First-principles data

formula & symmetry & system & functional & remark & result \\
\hline
InSb (F-43m) with S on 6.25% of the Sb sites (9.0×10²⁰ cm⁻³) & - & periodic array of neutral dopants, at the undoped r2SCAN+rVV10 lattice, no spin-orbit coupling & HSE06 on r²SCAN geometries & not checked against measurements & free-electron count per dopant 1; calculated E$_C$ − E$_V$ of the undoped host 0.315 eV \\
the reaction Ni(CH3N(CH3)CH2CHN(CH3)CH3)* → Ni* + CH3N(CH3)CH2CHN(CH3)CH3* on Ni/Si-terminated NiSi(010) (axes b < a < c) & - & - & RPBE//rev-vdW-DF2 & this method puts whole depositions too far uphill & surface reaction energy ΔE, each adsorbate in its own cell 0.18 eV \\
*AlO → *Al + *O on the mixed Al/Ru-terminated RuAl(110) surface & - & - & r²SCAN+rVV10//rev-vdW-DF2 & this method puts whole depositions too far uphill; the slab's lower magnetic state isn't used & surface reaction energy ΔE, each adsorbate in its own cell -0.25 eV \\
indium zinc oxide (amorphous, 1 In per 3 Zn) & - & O atom (bonded to 1 In and 2 Zn; to 2 In and 2 Zn without the defect; 1.84 Å from the defect) at interstitial H (charge +1; as a hydroxyl; nearest metals Zn at 2.4 Å, Zn at 2.4 Å, Zn at 2.6 Å, Zn at 2.6 Å and In at 2.6 Å) & LAK on r²SCAN geometries & such values missed their lab check; a learned potential made the glass & ¹⁷O QCC (C_Q) 3.00 MHz \\
CuAu-I ordered InGaAs$_2$ & P-4m2 & Ag$_\text{Ga}$ center, μ$_{tot}$(q = -1) = 1 μB, μ$_{tot}$(q = -2) = 0 μB & r²SCAN + one-dimensional multiphonon theory with HSE06 coupling & one charge would lose its carrier to a band; from an extrapolated curve; other routes probably dominate; depends on where the coupling is taken; such values missed their lab check badly, and real capture can be far faster & hole capture cross section by direct multiphonon emission at 300 K for the defect in charge state -2 1.1e-19 cm² \\
IrAl (CsCl prototype), Σ5 (310)[001] symmetric tilt GB, Zr on Ir site & - & segregation site: most compressed Ir, boundary area per solute atom = 0.85 nm² & DFT-r2SCAN & not checked against measurements & solute segregation energy, referenced to a substitutional site in bulk IrAl (negative values favour segregation) -0.43 eV \\
decomposition of chemisorbed or physisorbed CO$_2$ to surface-bound CO and O on Hf/N-terminated HfN(100) & - & - & optB88-vdW//rev-vdW-DF2 & the same calculation in rev-vdW-DF2 missed its lab check & energy barrier for the surface reaction from the adsorbed initial state 0.25 eV; apparent activation energy relative to the gas-phase reactant -1.58 eV \\
net deposition reaction WF$_6$ (g) + 3⁄2 SiH$_4$ (g) -> W (s) + 3⁄2 SiF$_4$ (g) + 3 H$_2$ (g) & - & - & rev-vdW-DF2 & this method missed its lab check, putting depositions too far uphill & reaction energy without zero-point or thermal corrections -4.97 eV; ΔG$_{rxn}$ (200 °C, each gas at 1 bar) -6.04 eV; ΔG$_{rxn}$ (300 °C, each gas at 1 bar) -6.25 eV; ΔG$_{rxn}$ (400 °C, each gas at 1 bar) -6.46 eV \\